- La8AgAuAl2 [I4/mmm, tetragonal]: hybrid DFT (HSE06) Debye temperature from elastic wave velocities 193.1 K
- Zr2NiAu [P4mm, tetragonal]: DFT-PBEsol stiffness matrix element C13 115.7 GPa, stiffness matrix element C33 198.8 GPa, stiffness matrix element C44 65.36 GPa, ħω_p (directional average) 4.141 eV, ħω_p,ab 4.169 eV, free-carrier plasma energy in the c direction 4.083 eV
- TaPt4 [I4/m, tetragonal]: MS0 average DOS within approximately ±0.2 eV of the Fermi level 1.075 states/eV per atom
- CoNi8 [I4/mmm, tetragonal]: EAM (force field) cell volume per atom 10.9 A^3/atom
- Pt3Cd [P4/mmm, tetragonal]: rev-vdW-DF2 cell volume per atom 16.2 A^3/atom
- Hf2InS [R3m], on the lattice of Ti2InS: DFT-PBEsol phonon-induced electrical resistivity parallel to the basal plane at 300 K 20.41 uOhm cm, 300 K lattice-scattering resistivity along c 66.78 uOhm cm, dimensionless electron–phonon coupling λel-ph 0.388, electron mean free path (EMFP) at 300 K 5.939 nm
- Li2InGaTe4 [I-4, tetragonal], at 8 gigapascals: DFT (r2SCAN) lattice parameter a 5.975 Å, c 11.77 Å, mass per unit volume 5.603 g cm⁻³, average nearest-neighbor distance 2.544 Å
- La6Cu2SiGeSe14 [P3, trigonal]: MGGAC theoretical direct band gap 2.158 eV
- W3Fe [Cmmm, orthorhombic]: SevenNet-l3i5 (machine-learned potential) (remark: doubtful: it relaxed to a cell whose proportions differ from the given one's by over 8%) G_Hill 95.39 GPa, VRH-averaged elastic modulus E 261.2 GPa, Poisson's ratio (Hill) 0.369, longitudinal sound speed in the polycrystalline material 5.135 km s⁻¹, transverse wave speed cT in a polycrystalline solid 2.338 km s⁻¹, Debye temperature from elastic wave velocities 322.2 K
- ScInN2 [P3m1, trigonal]: PET-OMat-S (machine-learned potential) bulk modulus B 128 GPa
- CaMgPb [P4/nmm, tetragonal], at 2 gigapascals: DFT-PBEsol cell volume per atom 26.4 A^3/atom
- Sc2LiGa [I4/mmm]: hybrid DFT (HSE06) average DOS within approximately ±0.4 eV of the Fermi level 0.582 states/eV per atom
- Ti4NiAl [I422, tetragonal]: rMS-RPBEl average DOS within approximately ±0.2 eV of the Fermi level 1.422 states/eV per atom
- Hf4ZrCu [P4/mmm, tetragonal]: DFT (LDA) formation energy -0.05 eV atom⁻¹
- AgAu2TeSe3Cl [Cm, monoclinic]: hybrid DFT (HSE06) cell volume per atom 28.9 A^3/atom
- TaAg2Ga3 [P4mm]: MACE-MPA-0 (machine-learned potential) (remark: doubtful: the cell is unstable against strain in DFT) stiffness matrix element C11 137.4 GPa, stiffness matrix element C12 51.89 GPa, stiffness matrix element C13 54.71 GPa, stiffness matrix element C33 78.92 GPa, stiffness matrix element C44 -35.57 GPa